Simulation summary

Compound; Symmetry; Case; Method; Result
SnTaNbO6; Cm, No. 8; +0.5% (001) biaxial strain; r²SCAN; calculated lowest direct band-gap energy E_dir 2.793 eV
Y2AgC; R-3m, No. 166; -; AM05; "density of states within about 0.2 eV of the Fermi energy 0.906 states/eV per atom; average vF 2.948 10⁵ m/s"
CdCuSb2; Amm2, No. 38; -; GGA-PBEsol; cell volume per atom 24 Å^3/atom
RhNi2Sn; P4/mmm, No. 123; -; r2SCAN+rVV10; E_f -0.2 eV per atom
CdCu4O5; I-4m2, No. 119; -; LDA; cell volume per atom 12 Å^3/atom
Ti8NbVCo2; I4/mmm, No. 139; +3% (001) biaxial strain; optB88-vdW; calculated electronic band gap 0.0 eV
Au2HPS4; P1; +3% biaxial strain in the (001) plane, other dimensions held; LDA; calculated lowest direct band-gap energy E_dir 2.489 eV
Cs2AuBr; P4/mmm; on the lattice of Cs2AuCl; DD-RSH-CAM; calculated electronic band gap 3.1 eV
Cu3AsSe4; P-43m; at 0.5 GPa; GGA-PBEsol; wavenumber of the lowest-lying optical phonon at the Brillouin zone centre (negative if imaginary) 58.76 1/cm
MgCdZn2S4; Cm, No. 8; -; r2SCAN+D4; hole effective mass mh* harmonically averaged over directions 0.494 m_e
Al3PAsSb; P3m1, No. 156; -; r²SCAN; E_f -0.5 eV per atom
CsCu4P3; R-3m; -; GGA-PBEsol; wavenumber of the lowest-lying optical phonon at the Brillouin zone centre (negative if imaginary) 52.88 1/cm